{"formula": "UTiNb2O10", "sg": "Fddd", "case": "at 300 K", "xc": "r2SCAN meta-GGA", "frequency below which heat is carried in 100 nm grains (50%) [cm-1]": 75, "frequency below which heat is carried in 100 nm grains (90%) [cm-1]": 367}
{"formula": "Ba3Fe2Ge4O14", "sg": "C2", "xc": "r2SCAN+U and HSE06", "strongest infrared line [cm-1]": 616, "strongest infrared line's intensity [km/mol]": 1957, "total infrared intensity [km/mol]": 15751, "highest polar longitudinal frequency [cm-1]": 857}